Formula, Space group, Case, Theory, Electron affinity [eV]
Mg3N2, R-3c, "(10-11) surface, ending in half a plane of Mg over N, Mg and Mg, from the bulk band edges", hybrid DFT (HSE06), 2.63
In4Sn3O12, P1, "(310) surface, ending in SnO3 over In3Sn2O6, from the bulk band edges", DFT (r2SCAN), 5.07
BaSrCu2O4 (100) surface, No. 38, "outermost layer SrCuO2, subsurface BaCuO2, from the bulk band edges", DFT (r2SCAN), 3.12
RbBaPS4, Pnma, "(101) surface, ending in Rb over 2 S, from the bulk band edges", r²SCAN+rVV10, 2.43
La2NiO4, I4/mmm, "(101) surface, ending in NiO over O, from the bulk band edges", r²SCAN+U, 2.78
IrSbP (001) surface, No. 14, "outermost layer Sb, subsurface P, from the bulk band edges", DFT (r2SCAN), 3.99
GdH3, P-3c1, "(10-10) surface, ending in GdH3 over H, from the bulk band edges", DFT (r2SCAN), 2.44
YScTe3 (10-1) surface, No. 11, "outermost layer Te, subsurface Te and Sc, from the bulk band edges", r²SCAN+rVV10, 4.66